Simulation summary

RbYbO₂ (No. 166); r²SCAN; magnetization M: 0.25 μ_B/atom
AgBa₂ScO₄ (No. 123); r²SCAN; magnetization M: 0.00 μ_B/atom